Computed values

* dissociation of LaI$_2$(OH)⁻ into LaI(OH)⁻ and I in the gas phase: ωB97M-V//ωB97X-D3(BJ) (remark: not checked against measurements) dissociation energy at 0 K 4.13 eV
* clean Mo(110) vs. a-Si$_3$N$_4$, σ(NH$_2$) = 4.3 nm⁻², σ(NH) = 4.3 nm⁻², initial uptake of MoO2Cl2 after the inhibitor CF3COOH (100 Pa; a layer with a one-molecule gap in each cell wherever it stays), precursor gas at 10 Pa: transition-state theory on optB88-vdW//r²SCAN+rVV10 (no better than guessing on published processes) (remark: r2SCAN+rVV10 missed its lab check on sticking probabilities; first steps on ideal surfaces, not a film's selectivity; one patch of a glass that a learned potential made; the limits are for a further step that takes 1 s or no time; the slab has a lower form; this approach missed its lab check on selectivity; uptake on Mo(110) is rough; uptake on Si3N4 may be too high) lower limit of log10 r$_{uptake}$(Mo(110)) − log10 r$_{uptake}$(Si$_3$N$_4$) at 250 °C 1.0, lower limit of log10 r$_{uptake}$(Mo(110)) − log10 r$_{uptake}$(Si$_3$N$_4$) at 400 °C -2.2, upper limit of the common logarithm of the uptake rate on Mo(110) divided by that on Si$_3$N$_4$, 250 °C 5.9, upper limit of the common logarithm of the uptake rate on Mo(110) divided by that on Si$_3$N$_4$, 400 °C 5.7
* GaN, gallium–nitrogen divacancy ($\mathrm{V_{Ga}}$–$\mathrm{V_{N}}$), charge +1, spin 1/2, about C1 symmetry, nucleus: N with 3 Ga at 1.92 to 1.93 Å, with the most spin: DD-PBE0 on HSE06 geometries a$_{iso}$(¹⁴N) 34.2 MHz, ¹⁴N anisotropic hyperfine constant b (A∥ = a + 2b) 37.1 MHz, C$_Q$(¹⁴N) 3.93 MHz, Voronoi spin population of the atom 0.811 electrons
* H-capped silicon (100)-(2×1) surface, one H on each atom of the dimers, reaction Si-H* + HfCp2Cl2 → Si-Hf(C5H5)Cl2* + CpH (HfCp2Cl2 = dichlorobis(cyclopentadienyl)hafnium), supercell area of 1.18 nm²: r²SCAN+rVV10 newly formed Hf-Si bond length in the product 2.70 angstrom
* SiH$_2$(SiH$_2$)$_3$ + OH⁻ reaction in water (Si-Si cleavage at SiH$_2$-SiH$_2$, ring cluster model of a-Si), direct reaction in 1 M etchant without forming an adduct, 3 extra explicit solvent waters: LC-ωPBE-D3(BJ)/SMD//B3LYP-D4 (remark: this method missed its lab check; the change with temperature is unreliable) base-10 logarithm of the per-bond Eyring rate in s⁻¹ at 80 °C and an etchant concentration of 1 mol L⁻¹ 2.7
* non-crystalline InGaZnO$_4$ formed by cooling at 270 kelvin per picosecond, O atom (bonded to 2 Ga and 1 Zn; 2.58 Å from the defect) at an O vacancy (charge 0; the missing O was bonded to 1 In, 1 Ga and 2 Zn; nearest metals Ga at 1.5 Å, In at 1.9 Å, Zn at 2.2 Å, Zn at 2.5 Å and In at 3.5 Å): HSE06 on r²SCAN geometries (remark: such values missed their lab check; a learned potential made the glass) ¹⁷O quadrupole coupling constant (C_Q) 6.18 MHz
* 4H-SiC (P6$_3$mc, hexagonal), N–H defect pair ($\mathrm{N_{C}}$–$\mathrm{H_{i}}$), 4H polytype, charge +1, spin 1/2, on the quasi-cubic site of C, about Cs symmetry, nucleus: Si with 4 C at 1.88 to 1.89 Å, 3.99 Å from the atom with the most spin: r²SCAN on HSE06 geometries (remark: this charge is never the stable one; the isotropic part lacks core polarization) ²⁹Si a$_{iso}$ -25.8 MHz, axial component b of the ²⁹Si hyperfine tensor (A∥ = a + 2b) -2.69 MHz
* platinum (111) surface with adsorbed SiH, A = 1.29 nm²: rev-vdW-DF2 (remark: the surface itself rearranges; may be far too high, as forms that rebuild the surface were set aside) mean reaction energy per adsorbate for forming the adlayer from SiH$_4$(g) and H$_2$(g), at 7.8 nm⁻² -1.89 eV
* trigonal YOF, Hf incorporated on the Y sublattice: DD-RSH-CAM (remark: spin-orbit coupling matters here, and is left out; less sure for a partly filled d or f shell; a charge may not be stable; the host's gap may be too wide; this method missed its lab check) (+1/0) thermodynamic transition level above the valence band edge 7.15 eV, (+1/0) thermodynamic transition level below the conduction band edge 1.37 eV
* SiMe3(NHSiMe3) adsorbed on α-quartz SiO2(0001) with 9.7 geminal silanols per nm², coverage 0.70 per nm², intact: r²SCAN+rVV10 O-H(surf)···N hydrogen bond length (shortest, H···N) 1.73 angstrom, largest change in silicon-nitrogen bond length on adsorption 0.031 angstrom, largest change in nitrogen-hydrogen bond length on adsorption 0.011 angstrom, largest change in silicon-carbon bond length on adsorption -0.010 angstrom
* wurtzite CdS, Cr incorporated on the Cd sublattice, Δμ$_i$ = 0 for all elements, relative to the elemental phases: r²SCAN+rVV10 with HSE06 band edges (remark: not checked against measurements) midgap formation energy 0.61 eV, energetically most favorable charge state, Fermi level halfway between VBM and CBM 1 e
* a free-standing (110) film of 8 cation layers cut from polar orthorhombic (Pca21) ZrO2, polar axis c, with 5 H2O taken up on each face per 37 Å² cell: r²SCAN on r²SCAN+rVV10 geometries (remark: the same calculation in r2SCAN+rVV10 missed its lab check) specific surface energy (mean of both faces, relative to the crystal and free H2O at 0 K) -0.9 J m⁻², ΔE per adsorbed H$_2$O with respect to the clean film (negative when adsorption is favored) -1.182 eV
* amorphous In-Ga-O with In:Ga = 1:2, O atom (bonded to 2 In and 2 Ga at 1.87 to 2.41 Å), defect-free, melt-quenched sample 2: DFT-r2SCAN (remark: such values missed their lab check; a learned potential made the glass) ¹⁷O quadrupole coupling constant (C_Q) -2.40 MHz, EFG asymmetry parameter η 0.79
* AlN, Ba incorporated on the Al sublattice, -1 charge state, 1 × 10²⁰ defects per cm³, excluding scattering by free carriers, isotropic average: HSE06 (partly with r²SCAN force constants) + T-matrix and Boltzmann transport (remark: the same calculation in r2SCAN missed its lab check on dopants that give free carriers; from a small supercell, whose images affect the defect strongly) κ$_L$ (300 K, defect mass perturbation only) 133 W/m·K
* half-reaction [Ru(C$_2$O$_4$)(H$_2$O)$_4$]⁺(aq) + e⁻ → [Ru(C$_2$O$_4$)(H$_2$O)$_4$](aq), ligand, in any protonation state: oxalate: r²SCAN-D4/SMD//B3LYP-D4 with no outer waters and a literature proton hydration energy (remark: the same calculation in ωB97M-V/SMD missed its lab check; the method's mean absolute error on like measurements is 0.26 V) E°_red (vs. SHE) -0.14 V
* Mo-for-Nb substitution in amorphous Ni$_{60}$Nb$_{40}$, unweighted average over sites: RPBE on r²SCAN geometries (remark: not checked against measurements; a learned potential made the glass; only 2 sites gave a value; sites were chosen for an easy hop of the host's atom) migration barrier into a neighboring Nb vacancy 1.19 eV
* Si-O scission by HF (aqueous, HSQ cluster model SiH$_3$-OSiH$_3$), 1 M etchant, 3 more waters treated explicitly, associative channel: ωB97M-V/C-PCM//B3LYP-D4 (remark: this method missed its lab check; no saddle was found, so a constrained structure stands in for it) TS3 free energy vs. free reactants (Si-O bond rupture, 25 °C) 29.8 kJ mol⁻¹
* ZrN (Fm$\bar{3}$m, cubic), oxygen atoms randomly occupying nitrogen lattice sites, concentration 6% on the nitrogen sublattice, 2.9 per 100 sites overall: DFT-PBEsol density 7.40 g/cc, volumetric strain with respect to the ideal crystal with an equal number of sites (error bar of at least 0.5 percentage points) 0.1 %
* N_O in amorphous In-Ga-Zn-O (In:Ga:Zn = 1:4:1), O site, pre-defect nearest-neighbor distances 1.96 Å (Zn), 1.98 Å (Zn), 2.02 Å (Ga), 2.17 Å (In): DFT-HSE06 (remark: a learned potential made the glass; not checked against measurements, and a related check on crystals missed; a single hole may be bound too weakly; one site in one model) (0/-1) thermodynamic transition level below the conduction band edge 1.37 eV, (0/-1) thermodynamic transition level above the valence band edge 1.63 eV
* SiCO glass without hydrogen (carbon content 9 at.%, represented by Si$_{42}$C$_{10}$O$_{64}$), reaction Si-O + HCl → Si-Cl + H-O of one molecule with one Si-O bond, representative scissile bond of 1.63 Å, attacked Si center 4-fold coordinated by O, departing O 2-fold by Si with a bond angle of 134°: r²SCAN+rVV10 (remark: the glass is a bond-switching model; the attacked bond doesn't fully break) ZPVE contribution to the reaction energy ΔE$_r$ (w.r.t. the gas-phase reactant and guest-free glass) 0.16 eV
* gaseous RhOF2, name: difluorooxorhodium: ωB97X-D3(BJ) Rh-O internuclear distance 1.613 angstrom, distance from the rhodium centre to a ligand fluorine atom 1.843 angstrom, F–Rh–F angle 107 °, smallest F–Rh–O valence angle 126 °, ∠(F–Rh–O)_max 127 °
* the reaction SiClCH3* → SiCH3* + Cl* on Co/Si-terminated CoSi(100): RPBE//rev-vdW-DF2 energy barrier for the surface reaction from the adsorbed initial state 0.16 eV
* single molybdenum atom substituted into the ruthenium lattice 0.7 Å beneath the (10$\bar{1}$0) face: RPBE on rescaled rev-vdW-DF2 geometries (remark: the same calculation in rev-vdW-DF2 missed its lab check on pure metals) E$_f$(Mo_Ru) with respect to solid Mo and Ru -0.42 eV, energy change on moving the impurity to this site from an equivalent site 4.6 Å below the surface -0.17 eV
* Hf$_{0.5}$Zr$_{0.5}$O$_2$:Ge (6.25 cat%) in the monoclinic P21/c phase, epitaxial constraint: polar phase (001), biaxial strain -1%, orientation of lowest energy for this phase, 1 SQS, Hf$_{15}$Zr$_{15}$Ge$_2$O$_{64}$: DFT (LDA) (remark: not checked against measurements) mean static dielectric constant at fixed strain 18.3, zero-frequency out-of-plane permittivity, strain-clamped, with the long axis along the film normal and an in-plane twofold axis 15.4, orientationally averaged ε$_∞$ 5.16, lowest principal low-frequency permittivity at constant strain, electronic plus ionic 15.2, second-largest principal static permittivity at constant strain 19.5, largest principal static ε$_r$ at constant strain 20.3
* reaction Mo(OH)$_2$(g) → Mo(OH)(g) + OH(g): PBE0-D3(BJ)//ωB97X-D3(BJ) (remark: not checked against measurements) bond dissociation energy (BDE) at 0 K 4.16 eV
* a C dangling bond (backed by three C, a C on a Si site of the top layer) near the interface of SiO2 on the polar faces of 4H-SiC (model 4), 0.9 Å into the 4H-SiC from interface 1, the Si face, (0001), of 4H-SiC against SiO2, total charge -1, reaction: C-H + H in a bond of the channel → bare C + H2: DFT-r2SCAN (remark: one path at one site in one model; the bonds that change differ from those named; only H's modes are counted; the same calculation in HSE06 missed its lab check) zero-point vibrational energy (ZPVE) correction to the forward barrier height, with H -0.211 eV, ZPE(TS) − ZPE(initial state), D isotope -0.149 eV, zero-point energy correction to the reverse barrier for hydrogen -0.021 eV, zero-point energy correction to the reverse barrier for deuterium -0.015 eV, zero-point vibrational energy (ZPVE) correction to the energy of reaction, with H -0.189 eV, zero-point vibrational energy (ZPVE) correction to the energy of reaction, deuterium case -0.134 eV
* wurtzite Al$_{0.75}$Sc$_{0.25}$N containing 16.7 at.% gallium relative to total cations, stress-free, Al$_{28}$Sc$_{12}$Ga$_8$N$_{48}$ SQS supercell, one configuration: r²SCAN+rVV10 (remark: this method missed its lab check) basal-plane high-frequency permittivity ε$_∞$,11, 3 ∥ c 4.97, high-frequency dielectric constant parallel to the c axis 5.18
* gas-phase reaction Ti(NMe2)(OMe)3 → Ti(OMe)3 + NMe2: a collision-limit estimate on PBE0-D3(BJ) (remark: not checked against measurements) upper limit of log10 k∞ (k∞ in s⁻¹) at 200 °C -9.7, upper limit of log10 k∞ (k∞ in s⁻¹) at 300 °C -4.3, upper limit of log10 k∞ (k∞ in s⁻¹) at 400 °C -0.5
* amorphous oxide with a metal composition of In:Ga:Zn = 2:1:2, Zn atom (bonded to 4 O; 3.48 Å from the defect) at an O vacancy holding one H (charge +1; as H on metal; the missing O was bonded to 3 In; nearest metals In at 2.1 Å, In at 2.1 Å, In at 2.6 Å, In at 3.3 Å and Zn at 3.5 Å): LAK on r²SCAN geometries (remark: such values missed their lab check; a learned potential made the glass) zinc-67 quadrupolar coupling C_Q 24.1 MHz
* isolated Ne⁰–Cs⁰ atom pair, pair energy minus the sum of the isolated-atom energies, lowest state found: scalar-relativistic CCSD(T) (remark: not checked against measurements) pair potential V(r) at r = 2 Å 2.888 eV, pair potential V(r) at r = 2.2 Å 1.413 eV, pair potential V(r) at r = 2.4 Å 0.690 eV, pair potential V(r) at r = 2.6 Å 0.345 eV, pair potential V(r) at r = 2.8 Å 0.183 eV, pair potential V(r) at r = 3 Å 0.107 eV
* NiAl (Pm$\bar{3}$m, cubic), isolated [110] wire in vacuum, 0.86 nm in diameter,, 20-atom Al$_{10}$Ni$_{10}$ repeat unit: PBEsol on rescaled r²SCAN geometries (remark: this method missed its lab check on elements' work functions) workfunction ϕ 4.39 eV
* the aqueous cleavage of the Si-N bond of Si(NH2)2F-NHSiH3 (a cluster model of silicon nitride) by H3PO4, 6 further explicit waters, etchant at 1 mol/L, associative path: ωB97M-V/SMD//B3LYP-D4 (remark: this method missed its lab check; probably overstates the barrier, as another protonated group would leave first; ωB97M-V's Si-N barriers are far below those from measured etch rates) gas-phase electronic energy term in the Gibbs free energy barrier ΔG‡ at 25 °C 121.5 kJ mol⁻¹, solvation part of ΔG$_{act}$ (continuum model, T = 25 °C) -81.9 kJ mol⁻¹, ZPE part of the Gibbs barrier (25 °C) -6.4 kJ mol⁻¹, thermal enthalpy component of the free energy barrier at 25 °C 1.4 kJ mol⁻¹, entropic component of the activation free energy (−TΔS, 25 °C) -2.9 kJ mol⁻¹